Simulation summary

formula, theory, work of separation [J/m²], shortest distance across [Å], contact potential [eV]
hexagonal YSi2 (10-10) covered by CuAu3 (100), r²SCAN+rVV10, 3.40, 2.40, 0.468